[PET-MAD-S 1.6 (machine-learned potential)] BGa3Al4N8 (P3m1): heat of formation = -1.10 eV per atom
[SevenNet-l3i5 (machine-learned potential)] Sc4ZrCu (P4/mmm): heat of formation = -0.11 eV per atom
[PBEsol] Ti3TaN (Pm-3m): heat of formation = -0.80 eV per atom
[SevenNet-0 (machine-learned potential)] TiWS3Se (P3m1) (remark: doubtful: it includes the strain energy of another functional's geometry): heat of formation = -0.97 eV per atom
[r2SCAN] ordered ZrNbAl0.75Ga0.25 (Amm2): heat of formation = -0.39 eV per atom
[HSE06] Zr6InGa2N3 (C2/m): heat of formation = -1.18 eV per atom
[r2SCAN] WCuNi2 (I-4m2): heat of formation = 0.17 eV per atom
[LDA] SrSb (P63/mmc) (remark: doubtful: it includes the strain energy of another functional's geometry): heat of formation = -0.99 eV per atom
[PBEsol] V6C3N (R3): heat of formation = -0.73 eV per atom
[LDA] ScMg3 (P63/mmc): heat of formation = -0.04 eV per atom
[LDA] ordered Sn0.25Ge0.125Si0.625 (P-42m): heat of formation = 0.12 eV per atom
[PET-OMat-S (machine-learned potential)] SnGe4C7 (P3m1): heat of formation = 0.75 eV per atom
[HSE06] ScPtAg (I4mm): heat of formation = -0.82 eV per atom
[LAK] ZrHgS2 (R-3m) (remark: doubtful: it includes the strain energy of another functional's geometry): heat of formation = -1.36 eV per atom
[r2SCAN] YNiAl (P-62m): heat of formation = -0.60 eV per atom
[SevenNet-0 (machine-learned potential)] ScBiOS2 (Ima2): heat of formation = -1.49 eV per atom